Simulation summary

Compound; System; Method; Remark; Result
chlorine-passivated Si(100)-2×1 surface with a single Cl on every dimer atom; "C atom (in C4H12HfO4; bonded to 3 H and O; one of 4 alike) of reacted Hf(OMe)4 (turned into C4H12Cl2HfO4 (with Cl2 from the slab, on Si)), adsorbed at a surface density of 0.85 × 10¹⁴ per cm²"; PBEsol ΔSCF on r2SCAN+rVV10 geometries; "not checked against measurements; other products may be lower"; C 1s XPS chemical shift from C bound to 3 H and one O in gas-phase hafnium(IV) methoxide -0.27 eV
hydroxylated hexagonal La2O3(0001), with 10.0 OH per nm²; "C atom (in C6H16HfN2; bonded to 2 H, N and C; one of 2 alike) of the adsorbed product of the step O-H* + O-Hf(NEtMe)3* → (O)2Hf(NEtMe)2* + HNEtMe (earlier: Hf(NEtMe)4 binds at O-H and loses NEtMe as HNEtMe), coverage 0.83 per nm²"; PBEsol ΔSCF on r2SCAN+rVV10 geometries; "not checked against measurements; one of several forms of this termination; the surface is metastable, as it has a lower form; the product may have lower forms; a little less sure, as it converged slowly"; C 1s CLS relative to C bonded to 2 H, one N and one C in an isolated Hf(NEtMe)4 molecule -1.70 eV
Al₂O₃ (amorphous, 7.2 surface OH per nm²); "C atom (in CH2O; bonded to 2 H and O, and to O of the surface) of reacted HCHO (turned into CH3O2 (with OH from the slab, on Al)), adsorbed at a surface density of 0.90 × 10¹⁴ per cm²"; HSE06 ΔSCF on r2SCAN+rVV10 geometries; "not checked against measurements; one small patch, and a learned potential made the glass; the surface is metastable, as it has a lower form; other products may be lower"; chemical shift of the carbon 1s binding energy relative to carbon bound to 2 H and O in HCHO vapour -1.92 eV
surface-fluorinated (1̄11)-oriented monoclinic HfO₂ (fluorine areal density 18.3 nm⁻²); "C atom (bonded to 3 H and N; one of 8 alike) of intact adsorbed Hf(NMe2)4, adsorbed at a surface density of 0.76 × 10¹⁴ per cm²"; HSE06 ΔSCF on r2SCAN+rVV10 geometries; "not checked against measurements; the surface is metastable, as it has a lower form; a bond of the surface opens"; shift of the carbon 1s binding energy from that of carbon bonded to 3 H and one N in tetrakis(dimethylamino)hafnium vapour 1.53 eV
Ru(0001)-p(2×2)-O (θ = 1/4, hcp sites); "C atom (bonded to H, 2 C and Ru; one of 5 alike) of intact adsorbed (2,4-dimethylpentadienyl)(ethylcyclopentadienyl)ruthenium, adsorbed at a surface density of 0.99 × 10¹⁴ per cm²"; r2SCAN ΔSCF on r2SCAN+rVV10 geometries; not checked against measurements; "core-level C 1s binding-energy shift (relative to C bonded to H, 2 C and Ru in gaseous Ru(EtCp)(dmpd), 1.43, 1.43 and 2.18 Å from its heavy neighbours, after adding the adsorbate-free surface's work function) 0.33 eV; initial-state part of the C 1s shift (relative to C bonded to H, 2 C and Ru in gaseous Ru(EtCp)(dmpd), 1.43, 1.43 and 2.18 Å from its heavy neighbours, after adding the adsorbate-free surface's work function) 1.86 eV; final-state (screening) part of the C 1s shift (relative to C bonded to H, 2 C and Ru in gaseous Ru(EtCp)(dmpd), 1.43, 1.43 and 2.18 Å from its heavy neighbours, after adding the adsorbate-free surface's work function) -1.53 eV"
β-Si3N4(0001) with 6.0 NH2 and 6.0 NH per nm²; "C atom (bonded to 3 H and N; one of 6 alike) of intact adsorbed Al(NMe2)3, coverage 0.67 per nm²"; HSE06 ΔSCF on r2SCAN+rVV10 geometries; not checked against measurements; C 1s BE shift referenced to C with 3 H and one N as bonded neighbours in Al(NMe2)3 vapour -2.08 eV
amorphous SiO2 with 4.1 Si-CH3 per nm²; "C atom (in C4H8O; bonded to 2 H and 2 C; one of 2 alike) of reacted butanal (turned into C5H11O (with CH3 from the slab, on Si)), coverage 0.69 per nm²"; PBEsol ΔSCF on r2SCAN+rVV10 geometries; "not checked against measurements; one small patch, and a learned potential made the glass; other products may be lower"; core-level C 1s binding-energy shift (relative to C bonded to 2 H and 2 C in gaseous butanal, 1.50 and 1.52 Å from its heavy neighbours) -1.77 eV
bare TiN(100); "C atom (bonded to 3 H and N; one of 10 alike) of intact adsorbed Ta(NMe2)5, coverage 0.86 per nm²"; RPBE ΔSCF on r2SCAN+rVV10 geometries; "not checked against measurements; the hole is probably overscreened in this small cell"; C 1s binding energy shift relative to C bonded to 3 H and N in gas-phase Ta(NMe2)5, with the work function of the adsorbate-free surface added -1.87 eV
bare, unpassivated amorphous InGaZnO₄; "C atom (bonded to 3 H and C; 2.1 Å above the adsorbate-free surface's top heavy atom) of intact adsorbed InEt3, adsorbed at a surface density of 0.86 × 10¹⁴ per cm²"; PBEsol ΔSCF on r2SCAN+rVV10 geometries; "not checked against measurements; one small patch, and a learned potential made the glass; at best metastable, as a reacted form is lower"; core-level C 1s binding-energy shift (relative to C bonded to 3 H and C in gaseous InEt3) -0.27 eV
bare Co(0001); C atom (bonded to 3 H and C) of intact adsorbed EtSH, coverage 1.19 per nm²; r2SCAN ΔSCF on r2SCAN+rVV10 geometries; "not checked against measurements; at best metastable, as a reacted form is lower; the hole is probably overscreened in this small cell"; "core-level C 1s binding-energy shift (relative to C bonded to 3 H and C in gaseous EtSH, after adding the adsorbate-free surface's work function) -0.51 eV; final-state (screening) part of the C 1s shift (relative to C bonded to 3 H and C in gaseous EtSH, after adding the adsorbate-free surface's work function) -1.88 eV"
bare monoclinic ZrO2(-111); "C atom (bonded to 2 H and 2 C; one of 2 alike) of intact adsorbed Ru(EtCp)2, coverage 0.75 per nm²"; r2SCAN ΔSCF on r2SCAN+rVV10 geometries; not checked against measurements; "core-level C 1s binding-energy shift (relative to C bonded to 2 H and 2 C in gaseous Ru(EtCp)2) 0.05 eV; initial-state part of the C 1s shift (relative to C bonded to 2 H and 2 C in gaseous Ru(EtCp)2) 0.84 eV; final-state (screening) part of the C 1s shift (relative to C bonded to 2 H and 2 C in gaseous Ru(EtCp)2) -0.79 eV"
pristine CoSi₂(111) terminated by a complete Si–Co–Si triple layer; C atom (bonded to H and 2 C, and to Co of the surface) of intact adsorbed hexafluoroacetylacetone (enol), adsorbed at a surface density of 0.91 × 10¹⁴ per cm²; RPBE ΔSCF on r2SCAN+rVV10 geometries; not checked against measurements; core-level C 1s binding-energy shift (relative to C bonded to H and 2 C in gaseous Hhfac, after adding the adsorbate-free surface's work function) -2.22 eV
pristine Cu(111); C atom (bonded to O and Ru) of intact adsorbed tricarbonyl(1,3-cyclohexadiene)ruthenium, adsorbed at a surface density of 1.14 × 10¹⁴ per cm²; PBEsol ΔSCF on r2SCAN+rVV10 geometries; "not checked against measurements; at best metastable, as a reacted form is lower"; core-level C 1s binding-energy shift (relative to C bonded to O and Ru in gaseous Ru(chd)(CO)3, after adding the adsorbate-free surface's work function) -1.42 eV
bare, unpassivated (101̄0) AlN; "C atom (in C2H6Al; bonded to 3 H and Al) of reacted AlMe3 (split into C2H6Al (on Al and N) and CH3 (on Al)), adsorbed at a surface density of 1.08 × 10¹⁴ per cm²"; r2SCAN ΔSCF on r2SCAN+rVV10 geometries; "not checked against measurements; other products may be lower"; "chemical shift of the carbon 1s binding energy relative to carbon bound to 3 H and Al in vapour-phase trimethylaluminium -0.80 eV; initial-state C 1s binding-energy shift vs. C bound to 3 H and Al in gas-phase trimethylaluminum 0.40 eV; final-state (screening) part of the C 1s shift (relative to C bonded to 3 H and Al in gaseous AlMe3) -1.20 eV"
0.25 ML O(fcc)/Ir(111)-(2×2); "C atom (in C4F5; bonded to F and C, and to O of the surface) of reacted hexafluorobutadiene (split into F (on Ir) and C4F5 (on Ir and O)), adsorbed at a surface density of 0.98 × 10¹⁴ per cm²"; RPBE ΔSCF on r2SCAN+rVV10 geometries; "not checked against measurements; other products may be lower"; ΔBE(C 1s) vs. C bonded to 2 F and C in C₄F₆(g) after adding Φ of the adsorbate-free surface -2.64 eV
bare NiAl(110); "C atom (bonded to H, N and 2 C; one of 2 alike) of intact adsorbed SiH3(NiPr2), coverage 1.08 per nm²"; r2SCAN ΔSCF on r2SCAN+rVV10 geometries; "not checked against measurements; partly dissociated, with a bond stretched by over 18%; the hole is probably overscreened in this small cell"; "core-level C 1s binding-energy shift (relative to C bonded to H, N and 2 C in gaseous SiH3(NiPr2), after adding the adsorbate-free surface's work function) -0.88 eV; final-state (screening) part of the C 1s shift (relative to C bonded to H, N and 2 C in gaseous SiH3(NiPr2), after adding the adsorbate-free surface's work function) -1.82 eV"